Simulation summary

According to HSE06, an Y substitutional on Ru in B2 RuTi (sublattice concentration 1/16) has an electronic DOS in a window of about ±0.4 eV centered on the Fermi energy of 0.329 states/eV per atom.
At the HISS level, an In substitutional on Si in Ba₃Ga₂Si₂ (C2/m, monoclinic) (sublattice concentration 1/10) shows an electronic DOS in a window of about ±0.4 eV centered on the Fermi energy of 0.305 states/eV per atom.
At the r2SCAN level, AsBaLa (Fmmm, orthorhombic) shows an electronic DOS in a window of about ±0.4 eV centered on the Fermi energy of 0.875 states/eV per atom, a Voigt–Reuss–Hill shear modulus of 18.35 GPa, an E_Hill of 47.48 GPa, a VRH Poisson's ratio of 0.294, a polycrystalline longitudinal sound velocity of 3.296 km/s and a speed of sound (shear waves, polycrystal) of 1.781 km/s.
At the LDA level, a Cd substitutional on In in AuCu₄In (F4̄3m, cubic) (sublattice concentration 1/4) shows an electronic DOS in a window of about ±0.4 eV centered on the Fermi energy of 0.327 states/eV per atom.
According to PBEsol, an I substitutional on Te in RuTe₂Zr₆ (P31m, trigonal) (sublattice concentration 1/6) has an electronic DOS in a window of about ±0.4 eV centered on the Fermi energy of 0.806 states/eV per atom.
According to r2SCAN+rVV10, CuRu₂Ti₃ (P4/mmm, tetragonal) has an electronic DOS in a window of about ±0.4 eV centered on the Fermi energy of 0.629 states/eV per atom.
At the BEEF-vdW level, a Ti substitutional on Sb (site 2 of 3) in hexagonal Sb₂Te (sublattice concentration 1/24) shows an electronic DOS in a window of about ±0.4 eV centered on the Fermi energy of 0.261 states/eV per atom, a spin polarisation in the vicinity of the Fermi level of 34.23 %, a total magnetization of the cell of 1.044 Bohr magnetons and a largest local spin magnetic moment μ_spin of 0.953 Bohr magnetons.
According to r2SCAN, Pb substituting for Al in Sc4Cu2GaAl (R-3m) (1 in 4) has an electronic DOS in a window of about ±0.4 eV centered on the Fermi energy of 0.618 states/eV per atom.
According to r2SCAN+D3(BJ)-ATM, Ba2ZnAl (R3m) has an electronic DOS in a window of about ±0.4 eV centered on the Fermi energy of 0.970 states/eV per atom.
At the r2SCAN level, a neutral Nb-site vacancy (site 4 of 4) in MoNb₇ (P4/mmm, tetragonal) (32-atom simulation cell) shows an electronic DOS in a window of about ±0.4 eV centered on the Fermi energy of 1.237 states/eV per atom.
At the r2SCAN+rVV10 level, a neutral K-on-La antisite in KLaFe2O6 (P4/mmm) (40-atom cell) shows an electronic DOS in a window of about ±0.4 eV centered on the Fermi energy of 0.183 states/eV per atom, a spin polarisation in the vicinity of the Fermi level of 7.66 % and a largest local spin magnetic moment μ_spin of 3.157 Bohr magnetons.
According to PBEsol, a neutral Mn-site vacancy in MgMnSn₄ (Fmmm, orthorhombic) (24-atom simulation cell) has an electronic DOS in a window of about ±0.4 eV centered on the Fermi energy of 0.540 states/eV per atom, a spin polarisation in the vicinity of the Fermi level of -1.03 %, a total magnetization of the cell of 1.685 Bohr magnetons and a largest local spin magnetic moment μ_spin of 2.080 Bohr magnetons.
At the HSE06 level, a neutral Cu-site vacancy in AlCuPt₂ (Pmmm, orthorhombic) (32-atom simulation cell) shows an electronic DOS in a window of about ±0.4 eV centered on the Fermi energy of 0.217 states/eV per atom.
According to r2SCAN+rVV10, a Sn substitutional on Nb (site 2 of 2) in niobium diselenide (NbSe₂) (P6₃/mmc, hexagonal) (sublattice concentration 1/12) has an electronic DOS in a window of about ±0.4 eV centered on the Fermi energy of 0.563 states/eV per atom.
According to LDA, a Bi substitutional on W in tungsten diphosphide (WP₂) (Cmc2₁, orthorhombic) (sublattice concentration 1/12) has an electronic DOS in a window of about ±0.4 eV centered on the Fermi energy of 0.251 states/eV per atom.
At the r2SCAN level, Ni6AuIn4Bi (P-6m2) shows an electronic DOS in a window of about ±0.4 eV centered on the Fermi energy of 0.522 states/eV per atom.
According to HSE12s, Nb3Co2Cu (P4/mmm) has an electronic DOS in a window of about ±0.4 eV centered on the Fermi energy of 0.818 states/eV per atom.
According to HISS, Cu₄Rh₃ (I4/mmm, tetragonal) has an electronic DOS in a window of about ±0.4 eV centered on the Fermi energy of 0.483 states/eV per atom.
According to r2SCAN+D3(BJ)-ATM+SOC, a W substitutional on Ta in HfK₃O₉Ta₂ (P3̄m1, trigonal) (sublattice concentration 1/6) has an electronic DOS in a window of about ±0.4 eV centered on the Fermi energy of 0.362 states/eV per atom.
According to WC, a Ni substitutional on Pt in InLaPdPt (P6̄m2, hexagonal) (sublattice concentration 1/8) has an electronic DOS in a window of about ±0.4 eV centered on the Fermi energy of 0.499 states/eV per atom.
According to r2SCAN-L, neutral Pd on the Rh site (site 2 of 2) in Al₅PdRh₄ (P4/mmm, tetragonal) (40-atom simulation cell) has an electronic DOS in a window of about ±0.4 eV centered on the Fermi energy of 0.342 states/eV per atom.
According to WC, a neutral Pt-site vacancy (next to 8 Pt and 4 W) in AgPt₆W (P4/mmm, tetragonal) (32-atom simulation cell) has an electronic DOS in a window of about ±0.4 eV centered on the Fermi energy of 0.702 states/eV per atom.
According to AM05, a neutral Se vacancy (3-fold site) in Ti2Se3 (P21/m) (30-atom cell) has an electronic DOS in a window of about ±0.4 eV centered on the Fermi energy of 0.860 states/eV per atom.
At the r2SCAN+rVV10 level, As substituting for Sn in antiperovskite Co3SnC (Pm-3m) (1 in 7) shows an electronic DOS in a window of about ±0.4 eV centered on the Fermi energy of 0.510 states/eV per atom, a spin polarisation in the vicinity of the Fermi level of -35.41 %, a total magnetization of the cell of 21.11 Bohr magnetons and a largest local spin magnetic moment μ_spin of 1.065 Bohr magnetons.
According to r2SCAN, neutral Si on the Pd site in Hf₃NiPdSi₃ (Amm2, orthorhombic) (48-atom simulation cell) has an electronic DOS in a window of about ±0.4 eV centered on the Fermi energy of 0.393 states/eV per atom.
According to HSEsol, a neutral Al vacancy in Zr2AgAl (P4/mmm) (32-atom cell) has an electronic DOS in a window of about ±0.4 eV centered on the Fermi energy of 0.665 states/eV per atom.
At the r2SCAN level, Ca4Ir (I41/amd) shows an electronic DOS in a window of about ±0.4 eV centered on the Fermi energy of 0.553 states/eV per atom.
According to LDA, a neutral Sn vacancy in SnGeSi3 (C2/m) (30-atom cell) has an electronic DOS in a window of about ±0.4 eV centered on the Fermi energy of 0.173 states/eV per atom.
According to r2SCAN+D3(BJ)-ATM, a Sb substitutional on W in ε-Fe2N-type tungsten semicarbide (sublattice concentration 1/18) has an electronic DOS in a window of about ±0.4 eV centered on the Fermi energy of 0.487 states/eV per atom.
At the HSE06 level, Ir substituting for Ru in Sc4RuPd3 (P4/mmm) (1 in 4) shows an electronic DOS in a window of about ±0.4 eV centered on the Fermi energy of 0.404 states/eV per atom.
At the vdW-DF2 level, a Sr substitutional on Ca in CaLaP₂Pd₅ (P4/mmm, tetragonal) (sublattice concentration 1/4) shows an electronic DOS in a window of about ±0.4 eV centered on the Fermi energy of 0.272 states/eV per atom.
At the r2SCAN level, AuSbSn₃ (P2₁/c, monoclinic) shows an electronic DOS in a window of about ±0.4 eV centered on the Fermi energy of 0.376 states/eV per atom.